Simulation summary

* monoclinic ZrO2 in P21/c, Nb on Zr's site next to Sc on Zr's site, charge +1, spin 1/2, about C1 symmetry, nucleus: Zr with 7 O at 2.06 to 2.26 Å, 2.26 Å from the atom with the most spin: HSE06 (remark: a lower, rearranged state exists; the isotropic part lacks core polarization) axial ⁹¹Zr hyperfine coupling b (A∥ = a + 2b) 0.44 MHz